First-principles data

When a (10-10)-oriented film of CaAuSb (about 8 Å thick, with Hg for the outermost Au) is calculated with N12-SX, the theoretical bandgap energy is 0.00 eV.
When KFeAs (space group P4/nmm) is calculated with PBEsol, the elastic constant C12 is 0.09 GPa, the elastic constant C13 is 11.62 GPa, the elastic constant C33 is 13.04 GPa, the elastic constant C44 is 2.70 GPa and the νH is 0.254.
We ran r2SCAN on a neutral N vacancy (next to 2 Hf and 3 Zr) in Hf4Zr3N8 (space group No. 12) (30-atom cell, from the pure elements) and found that its defect formation energy is 3.79 eV.
When a (11-20)-oriented film of Ti2InN (about 9 Å thick (on the ordered crystal's own axes), with Tl for the outermost In) is calculated with MS1, the density of states N(E) averaged over approximately EF ± 0.2 eV is 0.506 states/eV per atom.
When a free-standing 2D crystal of ScTe3 (space group No. 63) (1 layer) is calculated with r2SCAN+D3(BJ), the E_vac − EF is 4.72 eV.
When AgSnCrSe3 (space group No. 63) is calculated with HSE06, the largest on-site spin moment is 3.070 μB.
We ran r2SCAN on YSc3Ni4 (10-10) (space group No. 166) (5.1 Å film) and found that its density of states N(E) averaged over approximately EF ± 0.2 eV is 0.799 states/eV per atom.
We ran r2SCAN+D4 on neutral Sr on the Ba site in Ba2SrAu6 (space group No. 162) (27-atom cell) (remark: doubtful: the average over energy may be far from the value at the Fermi level itself, and can even change the other way) and found that its density of states N(E) averaged over approximately EF ± 0.4 eV is 0.318 states/eV per atom.
We ran r2SCAN on a neutral N vacancy (site 5 of 7) in Ga4Al3N7 (space group No. 8) (28-atom cell) and found that its average displacement of first-nearest-neighbor atoms away from the defect site is -0.047 Å and its maximum host-atom displacement is 0.086 Å.
We ran LDA on a Si-for-Sn substitution in niggliite (PtSn) (1 in 24) and found that its density of states N(E) averaged over approximately EF ± 0.4 eV is 0.346 states/eV per atom.
We ran r2SCAN+SOC on a Hf-for-Mo substitution (site 1 of 2) in molybdenum mononitride (space group No. 159) (1 in 24) and found that its density of states N(E) averaged over approximately EF ± 0.4 eV is 0.382 states/eV per atom.
When Ir2PdSn4 (10-11) (space group No. 166) (7.2 Å film) is calculated with vdW-DF, the density of states N(E) averaged over approximately EF ± 0.2 eV is 0.533 states/eV per atom.
When ZrCrGe (space group No. 189) is calculated with PET-OMat-S (machine-learned potential), the elastic constant C44 is 111.4 GPa, the νH is 0.280, the longitudinal sound velocity vl (polycrystalline) is 5.737 km s⁻¹, the polycrystalline shear wave velocity is 3.173 km s⁻¹ and the Debye temperature derived from elastic moduli is 412.9 K.
When TaV2Mn3 (space group No. 123) is calculated with r2SCAN, the average volume per atom is 12.5 Å^3/atom.
We ran WC on Ca4Pt3 (10-11) (space group No. 166) (8.3 Å film) and found that its density of states N(E) averaged over approximately EF ± 0.2 eV is 0.546 states/eV per atom.
We ran r2SCAN+D3(BJ) on MgTiZn2 (110) (space group No. 225) (4.5 Å film) and found that its E_vac − EF is 3.86 eV.
When CoNi2Cu (space group No. 139) is calculated with SevenNet-l3i5 (machine-learned potential), the shear modulus (VRH average) is 83.70 GPa, the polycrystalline Young's modulus (Hill) is 223.8 GPa, the elastic constant C11 is 287.1 GPa, the elastic constant C12 is 200.0 GPa, the elastic constant C13 is 198.8 GPa and the elastic constant C33 is 286.1 GPa.
When CoPtNiAl (11-20) (space group No. 160) (4.0 Å film) is calculated with HSE06, the theoretical bandgap energy is 0.00 eV.
We ran AM05 on SrCrMn2F8 (100) (space group No. 65) (7.0 Å film) (remark: not the ground state; doubtful: it includes the strain energy of another functional's geometry) and found that its surface energy per unit area is 0.35 J m-2.
When a Pt-for-Rh substitution in Rh2PdSb (space group No. 139) (1 in 16) is calculated with PBEsol, the substitution energy is 0.05 eV.
When a free-standing 2D crystal of cadmium bromide (space group No. 186) (2 layers) is calculated with rVV10, the electron band mass is 0.29 m_0.
When TaMoNiAl (110) (space group No. 216) (10.8 Å film) is calculated with HISS (remark: doubtful: it includes the strain energy of another functional's geometry), the surface energy per unit area is 2.63 J m-2.
We ran PET-OMAD-S (machine-learned potential) on Rb2H2Te (space group No. 15) and found that its average volume per atom is 29.6 Å^3/atom.
We ran PBEsol on scandium(III) telluride (space group No. 71) and found that its a is 4.029 Å, its length of lattice vector b is 5.770 Å and its unit cell dimension c is 12.41 Å.
When ScNiAl (space group P-62m) is calculated with MACE-MPA-0 (machine-learned potential), the lowest optical phonon frequency at Γ (imaginary shown as negative) is 129.9 1/cm.
We ran optB88-vdW on CaPd4In2 (100) (space group No. 136) (7.8 Å film) (remark: doubtful) and found that its density of states N(E) averaged over approximately EF ± 0.2 eV is 0.493 states/eV per atom.
When Si substituting for B in Ba2SrB2O6 (space group R-3m) (1 in 8) is calculated with PBEsol (remark: doubtful), the theoretical largest gap near EF is 1.309 eV.
We ran PBEsol on CaCu2Al (11-20) (space group No. 160) (8.3 Å film) and found that its density of states N(E) averaged over approximately EF ± 0.2 eV is 0.679 states/eV per atom.
We ran r2SCAN on neutral Cr on the Co site in MgCoCrS4 (space group No. 74) (28-atom cell, from the pure elements) (remark: doubtful: it includes the strain energy of another functional's geometry) and found that its defect formation energy is -1.57 eV.
When Hf2ZrN (110) (space group No. 52) (9.4 Å film) is calculated with HSE06, the E_vac − EF is 3.21 eV.
When a (11-20)-oriented film of YHfP2 (about 8 Å thick (on the ordered crystal's own axes), with Dy for the outermost Y) is calculated with PBEsol, the E_vac − EF is 3.79 eV.
We ran HSE06 on a neutral B interstitial in La2Rh3Ge (space group R-3m) (24-atom cell) and found that its density of states N(E) averaged over approximately EF ± 0.4 eV is 0.397 states/eV per atom.